## tetragonal ordered YCu<sub>4</sub>Al<sub>1.5</sub>Ga<sub>0.5</sub> [P-4m2]
SevenNet-l3i5 (machine-learned potential) results
transverse wave speed c<sub>T</sub> in a polycrystalline solid: 2.295 km s⁻¹
θ<sub>D</sub> from elastic constants: 311.5 K

## Ni3RuCo4Si3Ge [Pm]
PET-OMat-S (machine-learned potential) results
transverse wave speed c<sub>T</sub> in a polycrystalline solid: 3.202 km s⁻¹
θ<sub>D</sub> from elastic constants: 475.2 K